Calculated properties

gas-phase dissociative ionization e⁻ + Ni(CO)2(NCMe) → Ni(CO)(NCMe) + CO⁺ + 2 e⁻, NCMe: acetonitrile by ωB97M-V//ωB97X-D3(BJ) (remark: not checked against measurements) => thermochemical threshold energy at 0 K 15.33 eV
gas-phase dissociative ionization e⁻ + Nb(tBu)F4 → Nb(tBu)F3⁺ + F + 2 e⁻ by B2GP-PLYP-D3(BJ)//ωB97X-D3(BJ) (remark: not checked against measurements) => thermochemical threshold energy at 0 K 12.28 eV
gas-phase electron-impact dissociative ionization ReOF5 + e⁻ → O⁺ + ReF5 + 2e⁻ by CCSD(T)//ωB97X-D3(BJ) (remark: not checked against measurements; some of this molecule's thresholds have a large triples correction) => thermochemical threshold energy at 0 K 18.57 eV
the gas-phase dissociative ionization e⁻ + VCl3(NHtBu) → VCl3 + NHtBu⁺ (rearranged) + 2 e⁻ by ωB97M-V//ωB97X-D3(BJ) (remark: not checked against measurements) => thermochemical threshold energy at 0 K 7.67 eV
gas-phase dissociative ionization e⁻ + PGMEA → CH3OCH2CH(O)CH3 + CH3CO⁺ + 2 e⁻, parent molecule: 1-methoxy-2-propyl acetate by CCSD(T)//ωB97X-D3(BJ) => thermochemical threshold energy at 0 K 11.24 eV
the gas-phase dissociative electron attachment e⁻ + Te(NH2)(OtBu) → Te(NH2)⁻ + OtBu by ωB97M-V//ωB97X-D3(BJ) (remark: not checked against measurements) => thermochemical threshold energy at 0 K 0.81 eV
gas-phase ion-pair formation e⁻ + PMe2(tBu) → PMe2⁻ + tBu⁺ + e⁻ by PBE0-D3(BJ)//ωB97X-D3(BJ) (remark: not checked against measurements) => thermochemical threshold energy at 0 K 8.87 eV
gas-phase ion-pair formation e⁻ + MgH(NMe2) → MgH⁻ + NMe2⁺ (rearranged) + e⁻ by r²SCAN-D4//ωB97X-D3(BJ) (remark: not checked against measurements) => thermochemical threshold energy at 0 K 7.90 eV
gas-phase dissociative electron attachment e⁻ + La(NHMe)3 → La(NHMe)2⁻ + NHMe by CCSD(T)//ωB97X-D3(BJ) (remark: not checked against measurements) => thermochemical threshold energy at 0 K 2.87 eV
gas-phase dissociative ionization e⁻ + SeH(OSiMe3) → SeH + OSiMe3⁺ (rearranged) + 2 e⁻ by CCSD(T)//ωB97X-D3(BJ) (remark: not checked against measurements) => thermochemical threshold energy at 0 K 8.75 eV
gas-phase dissociative ionization e⁻ + SiCl3(NMe2) → SiCl3 + NMe2⁺ (rearranged) + 2 e⁻ by ωB97M-V//ωB97X-D3(BJ) (remark: not checked against measurements) => thermochemical threshold energy at 0 K 9.97 eV
gas-phase dissociative ionization e⁻ + Co(CO)2(NO)(NMe3) → Co(CO)2(NMe3)⁺ + NO + 2 e⁻ by r²SCAN-D4//ωB97X-D3(BJ) (remark: not checked against measurements) => thermochemical threshold energy at 0 K 8.77 eV